Simulation summary

Calculations on EuBi10HfGe12Te36 [C2, No. 5] with r2SCAN+rVV10 (remark: the magnetic order is undecided) yield a magnetic moment of 0.12 Bohr magnetons per atom.

Calculations on GeSi5N8 [Cc] with r2SCAN meta-GGA yield a V/N of 10.7 Å3/atom.

With HSE06 hybrid DFT, we obtain for CsTlI4 [P2_1/c, No. 14] a calculated direct gap E_g^dir of 1.98 eV.

Calculations on Ti3Ni3Sb4 [I-43d, No. 220] with r2SCAN meta-GGA yield a ρ_calc of 7.68 g/cc, an energy relative to competing phases of 181 meV/atom and an E_coh per atom of 4.25 eV per atom.

Calculations on MgSc8In22TcS48 [P1, No. 1] with r2SCAN meta-GGA (remark: the magnetic order is undecided) yield a magnetic moment of 0.04 Bohr magnetons per atom.

With the study of a defect (r2SCAN, against HSE06's band edges), we obtain for a H(i) center in rhombohedral Al4C3 a mid-gap defect formation energy in the most favourable chemical-potential limit of 1.34 eV.

Calculations on a (111) slab of Sc7CrO12 [C2/c, No. 15] with r2SCAN meta-GGA yield an E_surf of 1.18 J m-2.

With r2SCAN meta-GGA, we obtain for Sc2Hf3MoN6 [C2/m] a calculated band-gap energy of 0.00 eV.